r²SCAN+U gives zinc-blende cobaltous oxide (space group #216) a net moment of 0.00 μB per atom.
r2SCAN meta-GGA gives KInSe2O6 (space group #62) an energy of formation of -1.38 eV per atom.
r²SCAN+U predicts that LiFeV(PO4)2(OH)2 (space group P1) has a mean electron mass of 2.70 electron masses.
r²SCAN+rVV10 predicts that C12H14N4O6Zn (space group P-1) has an energy above hull of 177 meV/atom, a cohesive energy of 4.85 eV/atom and a density of 1.83 g/cm³.
r²SCAN+rVV10 predicts that Zn2O2F4 (space group #12) has a gap slope with pressure of 145 meV/GPa, a theoretical gap slope with log volume of -3.55 eV, a theoretical least direct gap slope with log volume of -1.99 eV, a log moment slope with log volume of -0.01 and a hydrostatic bulk modulus of 24.5 GPa.
r2SCAN meta-GGA gives Ca5Au6Zn intermetallic (space group #71) a colour CIELAB (L*) of 82, a colour CIELAB (a*) of -1, a colour CIELAB (b*) of 3 and a colour CIELAB (C*) of 3.
r2SCAN meta-GGA predicts that Ti6Rh5Pd (space group Immm) has a density of 8.46 g/cm³.
r²SCAN+rVV10 predicts that cesium iron chromium sulfide (Cs2FeCrS4) (space group #70) has an electrons per atom (filled shells, S 3p) of 4.8 and a band centre from the valence band top (filled shells, S 3p) of -2.97 eV.
r²SCAN+U gives Zn2VO4 (space group P4122) a net moment of 0.00 μB per atom.
HSE06 hybrid DFT gives Cs3Ag2MnCl8 (space group P-3m1) a theoretical gap of one spin of 5.00 eV.
r2SCAN meta-GGA predicts that V2MnFeIr2Al2 (space group P-4m2) has a log moment slope with log volume of 2.53 and a hydrostatic bulk modulus of 228 GPa.
r2SCAN meta-GGA predicts that rubidium lithium rhodium fluoride (RbLiRhF6) (space group #149) has a volume of 16.2 Å³ per atom.
r²SCAN+rVV10 predicts that K2AcNpSe4 (space group P2/m) has a net moment of 0.00 μB per atom.
r2SCAN meta-GGA gives titanium iron sulfide (Ti6FeS2) (space group #189) a width of hyperbolic range of 0.00 eV and a mean interband ε2 from 800 to 2500 nm of 43.
r2SCAN meta-GGA predicts that Ti5Bi (space group P-62m) has a permittivity at 633 nm (ε1) of 0.02 and a permittivity at 633 nm (ε2) of 25.
r2SCAN meta-GGA predicts that Mg3Ga13 (space group Amm2) has an absorption of a small sphere in water (400 to 700 nm) of 2.9 μm²/μm³ and an absorption of a small sphere in water (700 to 1350 nm) of 0.78 μm²/μm³.